[r²SCAN+SOC] hexagonal Ti4C3Bi [P63/mmc, No. 194], substitutional arsenic on the bismuth site, 12.5% As doping: electronic density of states near the Fermi level (within about 0.4 eV) = 0.449 states/eV per atom
[hybrid DFT (HSE06)] rhombohedral HgBiAs [R3m, No. 160]: calculated E_gap = 0.00 eV
[hybrid DFT (HSE06)] ilmenite nickel titanium oxide, substitutional silicon on the nickel site, 1 of 8 replaced (remark: not the ground state; doubtful: it includes the strain energy of another functional's geometry): energy of substitution = 0.47 eV
[SCAN] InGa2N2As [P3m1], neutral Ga vacancy (next to 1 N), 24-atom cell, from the pure elements (remark: doubtful: it includes the strain energy of another functional's geometry): formation energy E_f = 1.60 eV
[DFT-PBEsol] LaZnSi [P63/mmc]: electronic density of states near the Fermi level (within about 0.4 eV) = 0.642 states/eV per atom
[DFT-PBEsol] Ca2CdSb2 [Pnma], (010) surface, 9.2 Å film: surface formation energy = 0.83 J/m^2
[DFT (r2SCAN)] cubic WRh7 [Fm-3m, No. 225], neutral boron interstitial defect, 32-site supercell, μ_Rh at the Rh-rich limit (remark: doubtful): formation energy E_f = 0.12 eV
[hybrid DFT (HSE06)] LuSeO3Cl [Pnma], N substituting for O (2-fold site), 1 in 12: calculated largest energy gap near the Fermi level = 2.965 eV, calculated energy separation between the highest filled and lowest empty states = 2.501 eV, total magnetic moment per cell = 1 μ_B, maximum local spin moment = 0.573 μ_B
[hybrid DFT (HSE06)] La9In3O2 [P-3m1], neutral O vacancy, 28-atom cell: electronic density of states near the Fermi level (within about 0.4 eV) = 0.774 states/eV per atom
[DFT-PBEsol] monoclinic CuAs3O8 [C2/m, No. 12], substitutional nickel on the copper site, 1 of 4 replaced: a-axis length = 8.082 Å, b lattice parameter = 5.427 Å, length of lattice vector c = 6.531 Å, mean dopant-site bond length (CN = 2) = 1.946 Å, relative change in mean atomic volume = -8.952 %
[EV93] tetragonal ordered Cd0.5Zn0.5Se [I-42d, No. 122], substitutional antimony on the selenium site, 1 of 16 replaced (remark: doubtful): total magnetic moment per cell = 0.339 μ_B, maximum local spin moment = 0.084 μ_B
[hybrid DFT (HSE06)] orthorhombic FrNa2Bi [Pmmn, No. 59], (100)-oriented surface, thickness t = 8.2 Å (remark: doubtful: this k-mesh is coarse for a metal): EA = 3.06 eV
[SevenNet-0 (machine-learned potential)] hexagonal Ta4C2SbAs [P-6m2, No. 187]: frequency of the lowest Γ-point optical mode (negative values denote imaginary frequencies) = 39.03 cm⁻¹
[PET-OMat-S (machine-learned potential)] cubic Fe2Ir2O7 [Fd-3m, No. 227] (remark: not the ground state): GH = 85.16 GPa, VRH-averaged elastic modulus E = 222.5 GPa, elastic constant C11 = 354.8 GPa, elastic constant C12 = 109.8 GPa, elastic constant C44 = 66.53 GPa, highest zone-center phonon frequency of the computed cell = 737.8 cm⁻¹
[MACE-MPA-0 (machine-learned potential)] Ir2CoNiAl4 [P4/mmm], Au substituting for Ni, 1 in 4: energy of substitution = 0.98 eV
[DFT-PBEsol] RbLiHgF6 [P312], (11-20) surface, 5.4 Å film: VBM depth below vacuum = 7.87 eV
[hybrid DFT (HSE06)] monoclinic LaY2AlC [P2/m, No. 10]: electronic density of states near the Fermi level (within about 0.4 eV) = 0.309 states/eV per atom
[SevenNet-0 (machine-learned potential)] orthorhombic ordered PbS0.4Se0.2Te0.4 [Imm2, No. 44]: frequency of the lowest Γ-point optical mode (negative values denote imaginary frequencies) = -61.14 cm⁻¹
[DFT (r2SCAN)] monoclinic BaFeN3 [C2/m, No. 12], (010)-oriented surface, thickness t = 4.4 Å (remark: doubtful: the cells may be in different spin or electronic states, so their differences needn't come from the stated change): surface formation energy = 0.47 J/m^2
[optB86b-vdW] monoclinic Mg5Pd6Sn [P2/m, No. 10], substitutional gold on the palladium site (next to 7 Mg, 6 Pd and 1 Sn), 1 of 12 replaced (remark: doubtful: it includes the strain energy of another functional's geometry): energy of substitution = 0.29 eV
[DFT-PBEsol] trigonal ordered In0.5Al0.5P0.75As0.25 [P3m1, No. 156], neutral vacancy on the indium sublattice (site 2 of 2), supercell of 32 atoms: calculated largest energy gap near the Fermi level = 1.147 eV, calculated energy separation between the highest filled and lowest empty states = 0.000 eV
[PET-OMat-S (machine-learned potential)] orthorhombic TiV5 [Cmmm, No. 65], (100)-oriented surface, thickness t = 6.5 Å: surface formation energy = 2.13 J/m^2
[hybrid DFT (HSE06)] orthorhombic BaPd5Au7 [Imm2, No. 44] (remark: doubtful: it includes the strain energy of another functional's geometry): enthalpy of formation = -0.28 eV/atom
[DFT (LDA)] rhombohedral NbV2C2 [R-3m, No. 166] (remark: doubtful: it includes the strain energy of another functional's geometry): enthalpy of formation = -0.58 eV/atom
[hybrid DFT (HSE06)] tetragonal In2GaAl3Sb6 [P-4m2, No. 115], neutral vacancy on the indium sublattice, supercell of 24 atoms: calculated largest energy gap near the Fermi level = 0.712 eV, calculated energy separation between the highest filled and lowest empty states = 0.000 eV
[DFT (r2SCAN)] AgBC4N4 [P-43m], Pd substituting for Ag, 1 in 4: total magnetic moment per cell = 1 μ_B, maximum local spin moment = 0.770 μ_B
[DFT-PBEsol] Tl2PtCl4Br2 [I4/mmm], (101) surface, 17.1 Å film: surface formation energy = 0.06 J/m^2
[TM] cubic CoNiCuAl [F-43m, No. 216], substitutional germanium on the aluminum site, 1 of 8 replaced: electronic density of states near the Fermi level (within about 0.4 eV) = 0.814 states/eV per atom
[DFT-PBEsol] tetragonal Fr2PtH2 [I4/mmm, No. 139] (remark: without LO-TO splitting): highest Γ-point phonon frequency = 1971 cm⁻¹
[DFT-PBEsol] trigonal CsYCdBr6 [P312, No. 149], neutral interstitial cesium, 27-atom supercell, elemental reference states: formation energy E_f = -0.90 eV
[r²SCAN+SOC] SrCuPtGe2 [I-4m2], (100) surface, 12.9 Å film: workfunction = 3.76 eV
[hybrid DFT (HSE06)] tetragonal Rh2Pt3 [I4/mmm, No. 139], neutral vacancy on the platinum sublattice (next to 4 Pt and 8 Rh), 45-site supercell, μ_Rh at the Rh-rich limit (remark: doubtful: it includes the strain energy of another functional's geometry): formation energy E_f = 1.16 eV